According to r2SCAN meta-GGA, orthorhombic RuLi2TeO6 (Pnn2, No. 34) has a nearest neighbours (Li–O) of 1.92 Å, a nearest neighbours (Te–O) of 1.94 Å and a nearest neighbours (Ru–O) of 1.99 Å.
According to r²SCAN+rVV10, rhombohedral NaSbTeSe (R3m, No. 160) has a formation energy of -0.63 eV per atom.
At the r2SCAN meta-GGA level, LaSc (P4/mmm) shows a colour CIELAB (L*) of 81, a colour CIELAB (a*) of 3, a colour CIELAB (b*) of 3 and a colour CIELAB (C*) of 4.
According to r²SCAN+U, CrPaSi2O8 (I-4m2) has a distance to the next valence band of its spin of 0.00 eV.
According to r²SCAN+SOC, cubic BiAgFr2Br6 (Fm-3m, No. 225) has a valence spin splitting of 0.00 meV, a valence spin splitting coefficient α of 0.00 eV Å, a conduction spin splitting of 0.00 meV and a conduction spin splitting coefficient α of 0.00 eV Å.
At the r²SCAN+rVV10 level, Y4SbPTe2 (P2/m) shows an interband ε2 (0.5 eV) of 14, an interband ε2 (0.75 eV) of 4.9, an interband ε2 (1 eV) of 5.8, an interband ε2 (1.25 eV) of 5.7, an interband ε2 (1.5 eV) of 4.0 and an interband ε2 (2 eV) of 5.2.
At the r2SCAN meta-GGA level, tetragonal ZnNi4Y2Ge3 (P-4m2, No. 115) shows a plasma frequency of 4.28 eV, a rms Fermi velocity of 4.47 ×10⁵ m/s, a resistivity times mean free path of 12.5 ×10⁻¹⁶ Ω m², a lowest plasma frequency of 3.35 eV, a highest plasma frequency of 4.67 eV and a resistivity times mean free path along best axis of 10.3 ×10⁻¹⁶ Ω m².
At the r²SCAN+SOC level, thiospinel Ti2CuS4 shows a spin magnetisation of 0.07 T.
At the r2SCAN meta-GGA level, tetragonal Sn3Pt4PdLa2 (P-4m2, No. 115) shows an electrons per atom (filled shells, Pt 5d) of 9.0, a band centre from the Fermi level (filled shells, Pt 5d) of -3.43 eV, an electrons per atom (filled shells, Sn 5s) of 1.4, a band centre from the Fermi level (filled shells, Sn 5s) of -8.05 eV, an electrons per atom (filled shells, Sn 5p) of 2.7 and a band centre from the Fermi level (filled shells, Sn 5p) of -3.49 eV.
According to r²SCAN+rVV10, La3BiNTe (P21/m) has a mean interband ε2 from 800 to 2500 nm of 5.7.
At the r2SCAN meta-GGA level, rhombohedral Sn2Cu9Sc (R-3m, No. 166) shows a colour CIELAB (L*) of 84, a colour CIELAB (a*) of 2, a colour CIELAB (b*) of 1 and a colour CIELAB (C*) of 2.
At the r2SCAN meta-GGA level, hexagonal In3Au2RhMg3 (P-62m, No. 189) shows a mean Bader charge (Mg) of 1.59 e, a mean Bader charge (Rh) of -1.43 e, a mean Bader charge (Au) of -1.74 e and a mean Bader charge (In) of 0.05 e.
According to r2SCAN meta-GGA, LiScGeO4 (Pnma) has a mean electron effective mass of 0.67 electron masses.
At the r2SCAN meta-GGA level, orthorhombic AgNiCa2 (Amm2, No. 38) shows a width of hyperbolic range of 0.00 eV and a mean interband ε2 from 800 to 2500 nm of 27.
According to r²SCAN+U+rVV10, NaLi2TiBr6 (P1) has an electron mass (at 4° from [110]) of 5.2 m_e, an electron mass (at 9° from [1−10]) of 9.2 m_e and an electron mass (at 10° from the normal to the ab plane) of 29 m_e.
According to r2SCAN meta-GGA, tetragonal AlAuNi2 (P4/mmm, No. 123) has a reflectance (450 nm) of 52 %, a reflectance (550 nm) of 58 %, a reflectance (633 nm) of 63 % and a reflectance (650 nm) of 64 %.